Calculations on ZrNb₂C₃ (space group P-3m1) (spin-orbit: if heavy) with DFT-r2SCAN yield a resistivity at 300 K of a square wire 8 nm wide in r2SCAN, with any correction for spin-orbit coupling of 42.2 μΩ cm.
Calculations on Ho₂Cu₄As₅ (space group I4/mmm) with DFT-r2SCAN yield a resistivity at 300 K of a square wire 8 nm wide in r2SCAN, with any correction for spin-orbit coupling of 38.3 μΩ cm, a Drude lifetime of the electrons at 300 K in r2SCAN, with any correction for spin-orbit coupling of 8.6 fs, a phonon-limited resistivity at 77 K by Ziman's formula in r2SCAN, with any correction for spin-orbit coupling of 6.35 μΩ cm, a plasma energy in r2SCAN, with any correction for spin-orbit coupling of 4.23 eV, a rise of the phonon-limited resistivity with temperature at 300 K in r2SCAN, with any correction for spin-orbit coupling of 0.347 % per K and a ratio of the highest to the lowest resistivity by direction of 7.16.
With DFT-r2SCAN, we obtain for Ti4Ga5Al (space group P4/m) (spin-orbit: if heavy) a resistivity at 300 K of a square wire 8 nm wide in r2SCAN, with any correction for spin-orbit coupling of 38.5 μΩ cm.
With DFT-r2SCAN, we obtain for Mg₇Ga (space group Fm-3m) a resistivity at 300 K of a square wire 8 nm wide in r2SCAN, with any correction for spin-orbit coupling of 19.0 μΩ cm, a Drude lifetime of the electrons at 300 K in r2SCAN, with any correction for spin-orbit coupling of 11.6 fs, a phonon-limited resistivity at 77 K by Ziman's formula in r2SCAN, with any correction for spin-orbit coupling of 1.25 μΩ cm, a plasma energy in r2SCAN, with any correction for spin-orbit coupling of 7.59 eV, a rise of the phonon-limited resistivity with temperature at 300 K in r2SCAN, with any correction for spin-orbit coupling of 0.360 % per K and a ratio of the highest to the lowest resistivity by direction of 1.00.
With DFT-r2SCAN, we obtain for Sc₂InO (space group Cmcm) a resistivity at 300 K of a square wire 8 nm wide in r2SCAN, with any correction for spin-orbit coupling of 39.2 μΩ cm, a Drude lifetime of the electrons at 300 K in r2SCAN, with any correction for spin-orbit coupling of 13.7 fs, a phonon-limited resistivity at 77 K by Ziman's formula in r2SCAN, with any correction for spin-orbit coupling of 6.45 μΩ cm, a plasma energy in r2SCAN, with any correction for spin-orbit coupling of 2.79 eV, a rise of the phonon-limited resistivity with temperature at 300 K of 0.384 % per K and a ratio of the highest to the lowest resistivity by direction in r2SCAN, with any correction for spin-orbit coupling of 4.48.
Calculations on α-Zr (space group P6₃/mmc) with DFT-r2SCAN yield a resistivity at 300 K of a square wire 8 nm wide in r2SCAN, with any correction for spin-orbit coupling of 53.7 μΩ cm, a Drude lifetime of the electrons at 300 K of 7.0 fs, a phonon-limited resistivity at 77 K by Ziman's formula in r2SCAN, with any correction for spin-orbit coupling of 7.96 μΩ cm, a plasma energy in r2SCAN of 4.06 eV, a rise of the phonon-limited resistivity with temperature at 300 K in r2SCAN, with any correction for spin-orbit coupling of 0.350 % per K and a ratio of the highest to the lowest resistivity by direction in r2SCAN, with any correction for spin-orbit coupling of 1.17.
With DFT-r2SCAN, we obtain for antiperovskite Ni₃InN a resistivity at 300 K of a square wire 8 nm wide in r2SCAN, with any correction for spin-orbit coupling of 45.4 μΩ cm, a Drude lifetime of the electrons at 300 K in r2SCAN, with any correction for spin-orbit coupling of 20.8 fs, a phonon-limited resistivity at 77 K by Ziman's formula in r2SCAN, with any correction for spin-orbit coupling of 3.88 μΩ cm, a plasma energy in r2SCAN, with any correction for spin-orbit coupling of 3.03 eV, a rise of the phonon-limited resistivity with temperature at 300 K in r2SCAN, with any correction for spin-orbit coupling of 0.372 % per K and a ratio of the highest to the lowest resistivity by direction in r2SCAN, with any correction for spin-orbit coupling of 1.00.
Calculations on SmPdCd (space group P-62m) with DFT-r2SCAN yield a resistivity at 300 K of a square wire 8 nm wide in r2SCAN, with any correction for spin-orbit coupling of 42.5 μΩ cm, a Drude lifetime of the electrons at 300 K in r2SCAN, with any correction for spin-orbit coupling of 7.9 fs, a phonon-limited resistivity at 77 K by Ziman's formula of 11.12 μΩ cm, a plasma energy in r2SCAN, with any correction for spin-orbit coupling of 3.43 eV, a rise of the phonon-limited resistivity with temperature at 300 K in r2SCAN, with any correction for spin-orbit coupling of 0.343 % per K and a ratio of the highest to the lowest resistivity by direction in r2SCAN, with any correction for spin-orbit coupling of 2.00.
With DFT-r2SCAN, we obtain for D03 Cu₃Al a resistivity at 300 K of a square wire 8 nm wide in r2SCAN, with any correction for spin-orbit coupling of 11.8 μΩ cm, a Drude lifetime of the electrons at 300 K in r2SCAN, with any correction for spin-orbit coupling of 12.9 fs, a phonon-limited resistivity at 77 K by Ziman's formula in r2SCAN, with any correction for spin-orbit coupling of 0.81 μΩ cm, a plasma energy in r2SCAN, with any correction for spin-orbit coupling of 9.26 eV, a rise of the phonon-limited resistivity with temperature at 300 K of 0.357 % per K and a ratio of the highest to the lowest resistivity by direction in r2SCAN, with any correction for spin-orbit coupling of 1.00.
With DFT-r2SCAN, we obtain for La₂Pd₂₁P₆ (space group Fm-3m) a resistivity at 300 K of a square wire 8 nm wide in r2SCAN, with any correction for spin-orbit coupling of 78.7 μΩ cm, a Drude lifetime of the electrons at 300 K in r2SCAN, with any correction for spin-orbit coupling of 14.1 fs, a phonon-limited resistivity at 77 K by Ziman's formula in r2SCAN, with any correction for spin-orbit coupling of 11.11 μΩ cm, a plasma energy in r2SCAN, with any correction for spin-orbit coupling of 2.40 eV, a rise of the phonon-limited resistivity with temperature at 300 K in r2SCAN, with any correction for spin-orbit coupling of 0.358 % per K and a ratio of the highest to the lowest resistivity by direction in r2SCAN, with any correction for spin-orbit coupling of 1.00.
Calculations on Zr3NbC4 (space group R-3m) with DFT-r2SCAN yield a resistivity at 300 K of a square wire 8 nm wide in r2SCAN, with any correction for spin-orbit coupling of 59.2 μΩ cm, a Drude lifetime of the electrons at 300 K of 7.4 fs, a phonon-limited resistivity at 77 K by Ziman's formula in r2SCAN, with any correction for spin-orbit coupling of 3.65 μΩ cm, a plasma energy in r2SCAN of 4.24 eV, a rise of the phonon-limited resistivity with temperature at 300 K in r2SCAN, with any correction for spin-orbit coupling of 0.447 % per K and a ratio of the highest to the lowest resistivity by direction in r2SCAN, with any correction for spin-orbit coupling of 1.03.
With DFT-r2SCAN, we obtain for MgCu₂ (space group Fd-3m) a resistivity at 300 K of a square wire 8 nm wide in r2SCAN, with any correction for spin-orbit coupling of 14.8 μΩ cm, a Drude lifetime of the electrons at 300 K in r2SCAN, with any correction for spin-orbit coupling of 17.5 fs, a phonon-limited resistivity at 77 K by Ziman's formula in r2SCAN, with any correction for spin-orbit coupling of 0.71 μΩ cm, a plasma energy in r2SCAN, with any correction for spin-orbit coupling of 7.74 eV, a rise of the phonon-limited resistivity with temperature at 300 K of 0.365 % per K and a ratio of the highest to the lowest resistivity by direction in r2SCAN, with any correction for spin-orbit coupling of 1.00.
Calculations on TiVP (space group Pnma) with DFT-r2SCAN yield a resistivity at 300 K of a square wire 8 nm wide in r2SCAN, with any correction for spin-orbit coupling of 56.3 μΩ cm, a Drude lifetime of the electrons at 300 K in r2SCAN, with any correction for spin-orbit coupling of 19.0 fs, a phonon-limited resistivity at 77 K by Ziman's formula in r2SCAN, with any correction for spin-orbit coupling of 2.29 μΩ cm, a plasma energy in r2SCAN, with any correction for spin-orbit coupling of 2.75 eV, a rise of the phonon-limited resistivity with temperature at 300 K in r2SCAN, with any correction for spin-orbit coupling of 0.421 % per K and a ratio of the highest to the lowest resistivity by direction of 1.35.
Calculations on SrCa₂Ag₄ (space group Immm) with DFT-r2SCAN yield a resistivity at 300 K of a square wire 8 nm wide in r2SCAN, with any correction for spin-orbit coupling of 22.1 μΩ cm, a Drude lifetime of the electrons at 300 K in r2SCAN, with any correction for spin-orbit coupling of 18.8 fs, a phonon-limited resistivity at 77 K by Ziman's formula in r2SCAN, with any correction for spin-orbit coupling of 2.97 μΩ cm, a plasma energy in r2SCAN, with any correction for spin-orbit coupling of 4.34 eV, a rise of the phonon-limited resistivity with temperature at 300 K in r2SCAN, with any correction for spin-orbit coupling of 0.343 % per K and a ratio of the highest to the lowest resistivity by direction of 2.09.
With DFT-r2SCAN, we obtain for ZrGe (space group Pnma) a resistivity at 300 K of a square wire 8 nm wide in r2SCAN, with any correction for spin-orbit coupling of 71.5 μΩ cm, a Drude lifetime of the electrons at 300 K in r2SCAN, with any correction for spin-orbit coupling of 32.4 fs, a phonon-limited resistivity at 77 K by Ziman's formula in r2SCAN, with any correction for spin-orbit coupling of 3.65 μΩ cm, a plasma energy in r2SCAN, with any correction for spin-orbit coupling of 2.37 eV, a rise of the phonon-limited resistivity with temperature at 300 K in r2SCAN, with any correction for spin-orbit coupling of 0.370 % per K and a ratio of the highest to the lowest resistivity by direction of 1.14.
With DFT-r2SCAN, we obtain for Ti₆O₂N (space group P-31m) a resistivity at 300 K of a square wire 8 nm wide in r2SCAN, with any correction for spin-orbit coupling of 93.8 μΩ cm, a Drude lifetime of the electrons at 300 K in r2SCAN, with any correction for spin-orbit coupling of 7.4 fs, a phonon-limited resistivity at 77 K by Ziman's formula in r2SCAN, with any correction for spin-orbit coupling of 7.37 μΩ cm, a plasma energy in r2SCAN, with any correction for spin-orbit coupling of 2.75 eV, a rise of the phonon-limited resistivity with temperature at 300 K in r2SCAN, with any correction for spin-orbit coupling of 0.417 % per K and a ratio of the highest to the lowest resistivity by direction of 1.16.